Computed values

When the ligand transfer F* + SOCl2 → Cl* + SOFCl, which hands Cl to a top Zr atom (originally bonded to 5 F and 3 O) on fluorinated m-ZrO2(-111) with 18.0 F/nm² (1.33 nm² cell) is calculated with r2SCAN+rVV10 (remark: the starting site has a lower form; the surface is metastable, as it has a lower form), the zero-point correction to the adsorption energy before reaction is 0.03 eV.

When the fragmentation of surface-bound Ir(cyclo[CCHCHCHCH])(cod) into Ir(cod) and cyclo[CCHCHCHCH] adsorbates on iridium (100) (cod: 1,5-cyclooctadiene) is calculated with harmonic transition-state theory on r2SCAN+rVV10//rev-vdW-DF2 (remark: the same calculation in rev-vdW-DF2 missed its lab check on barriers; only an estimate, as no saddle converged), the log10 of the reverse reaction rate per site in s⁻¹ at unit coverages and 300 °C is 11.6.